## D03 AlCu3, Co-for-Al substitution, substituted fraction x = 1/8
MACE-MPA-0 (machine-learned potential) results
substitution energy: 1.71 eV

## α-RbN3 (No. 140), Ra-for-Rb substitution, substituted fraction x = 1/8
r2SCAN results
substitution energy: 0.89 eV

## rhombohedral PbCs4Br6, Bi-for-Pb substitution, substituted fraction x = 1/4
PET-OMat-S (machine-learned potential) results
substitution energy: 1.35 eV

## Al3Ga3P5Sb (No. 8), Mg-for-Al substitution (site 1 of 3), substituted fraction x = 1/9
MS2 results
remark: doubtful: it includes the strain energy of another functional's geometry
substitution energy: 0.69 eV

## ZrTe (P-6m2), S substituting for Te, 1 in 18
PET-MAD-S 1.6 (machine-learned potential) results
substitution energy: -0.96 eV

## SnPdCa (No. 157), Cu-for-Pd substitution (next to 6 Ca and 3 Sn), substituted fraction x = 1/9
SOGGA results
remark: doubtful: it includes the strain energy of another functional's geometry
substitution energy: 1.17 eV

## YMg2Ge2 (No. 139), La-for-Y substitution, substituted fraction x = 1/5
r²SCAN+SOC results
substitution energy: -0.56 eV

## Hg2CdS2Se (No. 5), Sb-for-Se substitution, substituted fraction x = 1/4
r²SCAN+D3(BJ)-ATM results
substitution energy: 1.35 eV

## GaAu4La2Si3 (No. 115), Pb-for-Si substitution (4-fold site), substituted fraction x = 1/12
r2SCAN results
substitution energy: 0.52 eV

## Al6GaP4As3 (No. 44), C-for-P substitution (site 2 of 2), substituted fraction x = 1/8
HSE06 results
remark: doubtful: it includes the strain energy of another functional's geometry
substitution energy: 2.93 eV

## MoTa7 (No. 10), Nb-for-Ta substitution (site 2 of 4), substituted fraction x = 1/28
PBEsol results
substitution energy: 0.01 eV

## PtHfSi (No. 62), Fe-for-Pt substitution, substituted fraction x = 1/8
r2SCAN results
substitution energy: 1.53 eV

## CrTiHf2N4 (No. 119), W-for-Cr substitution, substituted fraction x = 1/4
HSE06 results
remark: doubtful: it includes the strain energy of another functional's geometry
substitution energy: 1.52 eV

## Zn4IrSc5 (No. 123), Mn-for-Sc substitution (site 1 of 3), substituted fraction x = 1/20
MACE-MPA-0 (machine-learned potential) results
substitution energy: 0.93 eV

## TiPtCu4 (F-43m), Sc substituting for Ti, 1 in 4
PET-OMat-S (machine-learned potential) results
substitution energy: -0.70 eV

## Mg4RhAg (P4/mmm), Cu substituting for Ag, 1 in 4
r2SCAN results
remark: doubtful
substitution energy: 0.32 eV